Computed values

1. Mg_Ta defect at a depth of 3.3 Å in N-terminated ε-TaN(10-11): r2SCAN+rVV10 on rescaled rev-vdW-DF2 geometries (remark: the same calculation in rev-vdW-DF2 missed its lab check on pure metals) substitution energy (Mg taken from solid Mg, Ta returned to solid Ta) 2.05 eV
2. Cu_Al in NiAl(100) (Al-terminated, top-plane site): r2SCAN+rVV10 on rescaled rev-vdW-DF2 geometries (remark: the same calculation in rev-vdW-DF2 missed its lab check on pure metals; the clean slab may be magnetic) substitution energy (Cu taken from solid Cu, Al returned to solid Al) 0.29 eV
3. substitutional Zr at the Ti site 0.4 Å below the Si/Ti-terminated TiSi(210) surface, axes b < c < a: RPBE on rescaled rev-vdW-DF2 geometries (remark: the same calculation in rev-vdW-DF2 missed its lab check on pure metals) substitution energy (Zr taken from solid Zr, Ti returned to solid Ti) -0.15 eV, segregation energy (from the like site 5.1 Å deep, negative if this site is favored) -0.08 eV
4. single substitutional H impurity in the surface plane of Al(111), H sits at the side of the vacancy, whose formation is included: rev-vdW-DF2 (remark: this method missed its lab check on pure metals) substitution energy (H taken from gaseous ½ H2, Al returned to solid Al) 0.40 eV, segregation energy (from the like site 4.7 Å deep, negative if this site is favored) -0.50 eV
5. single I-for-Si substitution 2.8 Å deep in the Si/Ti-terminated C54-TiSi2(131) slab, axes a < b < c: RPBE on rescaled rev-vdW-DF2 geometries (remark: the same calculation in rev-vdW-DF2 missed its lab check on pure metals) substitution energy (I taken from gaseous HI minus ½ H2, Si returned to solid Si) 2.87 eV, segregation energy (from the like site 4.6 Å deep, negative if this site is favored) 0.08 eV
6. single Ag_Si substitution in the top atomic plane of the Si-terminated (10-11) surface of hexagonal MoSi2: RPBE on rescaled rev-vdW-DF2 geometries (remark: the same calculation in rev-vdW-DF2 missed its lab check on pure metals) substitution energy (Ag taken from solid Ag, Si returned to solid Si) 0.89 eV, segregation energy (from the like site 4.5 Å deep, negative if this site is favored) -1.70 eV
7. substitutional Ir at the Al site 4.1 Å below the Al/Co-terminated CoAl(110) surface: RPBE on rescaled rev-vdW-DF2 geometries (remark: the same calculation in rev-vdW-DF2 missed its lab check on pure metals) substitution energy (Ir taken from solid Ir, Al returned to solid Al) 2.17 eV
8. one Zr solute atom at a top-plane substitutional site of the Rh(211) stepped surface: r2SCAN+rVV10 on rescaled rev-vdW-DF2 geometries (remark: the same calculation in rev-vdW-DF2 missed its lab check on pure metals; the slab may have a lower magnetic state) substitution energy (Zr taken from solid Zr, Rh returned to solid Rh) -2.75 eV, segregation energy (from the like site 4.5 Å deep, negative if this site is favored) -0.71 eV
9. substitutional Ti on one Si site 5.6 Å below the Si-terminated ZrSi2(021) surface, axes c < a < b, Ti relaxes off the site: RPBE on rescaled rev-vdW-DF2 geometries (remark: the same calculation in rev-vdW-DF2 missed its lab check on pure metals) substitution energy (Ti taken from solid Ti, Si returned to solid Si) 1.07 eV
10. Pd-doped W(110) (one substitutional dopant, site 2.2 Å below the surface): BEEF-vdW on rescaled rev-vdW-DF2 geometries (remark: the same calculation in rev-vdW-DF2 missed its lab check on pure metals) substitution energy (Pd taken from solid Pd, W returned to solid W) 1.26 eV, segregation energy (from the like site 4.4 Å deep, negative if this site is favored) -0.08 eV
11. Rh in place of one Ti atom 5.1 Å below the Si/Ti-terminated Ti5Si3(0001) surface: BEEF-vdW on rescaled rev-vdW-DF2 geometries (remark: the same calculation in rev-vdW-DF2 missed its lab check on pure metals) substitution energy (Rh taken from solid Rh, Ti returned to solid Ti) 0.35 eV
12. Mg in place of one Si atom in the top plane of the Ni/Si-terminated NiSi(010) surface, axes b < a < c: RPBE on rescaled rev-vdW-DF2 geometries (remark: the same calculation in rev-vdW-DF2 missed its lab check on pure metals) substitution energy (Mg taken from solid Mg, Si returned to solid Si) -0.27 eV, segregation energy (from the like site 5.0 Å deep, negative if this site is favored) -1.02 eV
13. Rh-doped Cu(111) (one substitutional dopant, site 2.1 Å below the surface): rev-vdW-DF2 (remark: this method missed its lab check on pure metals) substitution energy (Rh taken from solid Rh, Cu returned to solid Cu) 0.10 eV, segregation energy (from the like site 4.1 Å deep, negative if this site is favored) 0.16 eV
14. Ti-site Na in amorphous Ti35Al15N50, mean over sites: DFT-r2SCAN (remark: not checked against measurements; a learned potential made the glass) substitution energy (against bulk Na and bulk Ti) 1.90 eV
15. Mn in place of one Ru atom 0.8 Å below the stepped Ru(10-15) surface: r2SCAN+rVV10 on rescaled rev-vdW-DF2 geometries (remark: the same calculation in rev-vdW-DF2 missed its lab check on pure metals; its moment differs between functionals, so its structure may too) substitution energy (Mn taken from a free Mn atom, Ru returned to solid Ru) -4.06 eV, segregation energy (from the like site 3.9 Å deep, negative if this site is favored) -0.59 eV
16. Pd in place of one Ti atom 1.3 Å below the Al-terminated γ-TiAl(110) surface, indices of the four-atom cell: BEEF-vdW on rescaled rev-vdW-DF2 geometries (remark: the same calculation in rev-vdW-DF2 missed its lab check on pure metals) substitution energy (Pd taken from solid Pd, Ti returned to solid Ti) -0.54 eV, segregation energy (from the like site 4.2 Å deep, negative if this site is favored) -0.21 eV
17. Nb_Pt defect 4.0 Å beneath the Si-terminated (011) surface of PtSi, axes b < a < c: r2SCAN+rVV10 on rescaled rev-vdW-DF2 geometries (remark: the same calculation in rev-vdW-DF2 missed its lab check on pure metals) substitution energy (Nb taken from solid Nb, Pt returned to solid Pt) 0.85 eV
18. Pd substituted for one Ti atom 0.2 Å below the TiN(100) surface: BEEF-vdW on rescaled rev-vdW-DF2 geometries (remark: the same calculation in rev-vdW-DF2 missed its lab check on pure metals) substitution energy (Pd taken from solid Pd, Ti returned to solid Ti) 4.46 eV, segregation energy (from the like site 4.2 Å deep, negative if this site is favored) -1.59 eV
19. substitutional Rh at a lattice site 4.0 Å below the stepped Mo(321) surface: rev-vdW-DF2 (remark: this method missed its lab check on pure metals) substitution energy (Rh taken from solid Rh, Mo returned to solid Mo) 0.47 eV
20. Re on W's site in amorphous W39Si23N38, mean over sites: PBEsol on r2SCAN geometries (remark: not checked against measurements; a learned potential made the glass) substitution energy (against bulk Re and bulk W) 0.40 eV
21. W-site Sb in amorphous W64B20N16, mean over sites: RPBE on r2SCAN geometries (remark: not checked against measurements; a learned potential made the glass) substitution energy (against bulk Sb and bulk W) 2.74 eV
22. Ru-site K in amorphous Ru70Ta30, mean over sites: RPBE on r2SCAN geometries (remark: not checked against measurements; a learned potential made the glass) substitution energy (against bulk K and bulk Ru) 5.51 eV
23. Ru-site P in amorphous Ru50Zr50, mean over sites: RPBE on r2SCAN geometries (remark: not checked against measurements; a learned potential made the glass) substitution energy (against bulk P and bulk Ru) -1.30 eV
24. Rh in place of one Ni atom 1.7 Å below the ferromagnetic Ni(100) surface: rev-vdW-DF2 (remark: this method missed its lab check on pure metals) substitution energy (Rh taken from solid Rh, Ni returned to ferromagnetic solid Ni) 0.14 eV, segregation energy (from the like site 5.2 Å deep, negative if this site is favored) -0.01 eV
25. Rh-doped Nb(110) (one substitutional dopant, site 4.6 Å below the surface): rev-vdW-DF2 (remark: this method missed its lab check on pure metals) substitution energy (Rh taken from solid Rh, Nb returned to solid Nb) -1.35 eV
26. Nb in place of one Rh atom 0.5 Å below the Si-terminated MnP-type RhSi(011) surface, axes b < a < c: r2SCAN+rVV10 on rescaled rev-vdW-DF2 geometries (remark: the same calculation in rev-vdW-DF2 missed its lab check on pure metals) substitution energy (Nb taken from solid Nb, Rh returned to solid Rh) 1.82 eV, segregation energy (from the like site 3.3 Å deep, negative if this site is favored) 0.05 eV
27. Ru-site Mg in amorphous Ru50Zr50, mean over sites: RPBE on r2SCAN geometries (remark: not checked against measurements; a learned potential made the glass) substitution energy (against bulk Mg and bulk Ru) 0.82 eV
28. substitutional Pd on one Si site 0.4 Å below the Si-terminated NbSi2(10-12) surface: BEEF-vdW on rescaled rev-vdW-DF2 geometries (remark: the same calculation in rev-vdW-DF2 missed its lab check on pure metals) substitution energy (Pd taken from solid Pd, Si returned to solid Si) 0.45 eV, segregation energy (from the like site 4.1 Å deep, negative if this site is favored) -1.09 eV
29. Mo-site Ta in amorphous Mo2C, mean over sites: DFT-r2SCAN (remark: not checked against measurements; a learned potential made the glass) substitution energy (against bulk Ta and bulk Mo) -0.51 eV
30. Zr-site Li in amorphous Cu50Zr50, mean over sites: RPBE on r2SCAN geometries (remark: not checked against measurements; a learned potential made the glass; only 1 site gave a value) substitution energy (against bulk Li and bulk Zr) 0.56 eV
31. Pd on W's site in amorphous W2C, mean over sites: PBEsol on r2SCAN geometries (remark: not checked against measurements; a learned potential made the glass) substitution energy (against bulk Pd and bulk W) 0.52 eV
32. Sc_Si antisite 0.4 Å below the Sc-terminated ScSi(010) surface, axes c < a < b: RPBE on rescaled rev-vdW-DF2 geometries (remark: the same calculation in rev-vdW-DF2 missed its lab check on pure metals; run without spin, though it may be magnetic) substitution energy (Sc taken from solid Sc, Si returned to solid Si) 2.55 eV